ordered CdSb0.5As0.5 (space group P2_12_12_1), temperature: 600, bands: hse06, carriers: electrons, doping: 19; strained cells' levels (r2SCAN, without spin-orbit coupling); conduction-band deformation potential: 2.6 eV
Ag1 As1 Cu1 P3 (space group P2_1/c), temperature: 600, bands: hse06, carriers: electrons, doping: 19; strained cells' levels (r2SCAN, without spin-orbit coupling); conduction-band deformation potential: 2.2 eV
MgHg3As16 (space group P-1); strained cells' levels (r2SCAN, without spin-orbit coupling); conduction-band deformation potential: 1.4 eV
MoO3 (space group Pc), temperature: 900, bands: hse06, carriers: electrons, doping: 19; strained cells' levels (r2SCAN, without spin-orbit coupling); conduction-band deformation potential: 2.6 eV
MgZnAsI (space group P-3m1), temperature: 900, bands: hse06, carriers: electrons, doping: 19; strained cells' levels (r2SCAN, without spin-orbit coupling); conduction-band deformation potential: 3.1 eV
pyrite-type CdSe2 (space group Pa-3), temperature: 600, bands: hse06, carriers: electrons, doping: 19; strained cells' levels (r2SCAN, without spin-orbit coupling); conduction-band deformation potential: 2.5 eV
CuZnAuSiTe4 (space group I-4), temperature: 300, bands: hse06, carriers: electrons, doping: 19; strained cells' levels (r2SCAN, without spin-orbit coupling); conduction-band deformation potential: 5.3 eV
Rb2PtSe2 (space group Immm), temperature: 600, bands: hse06, carriers: electrons, doping: 19; strained cells' levels (r2SCAN, without spin-orbit coupling); conduction-band deformation potential: 1.3 eV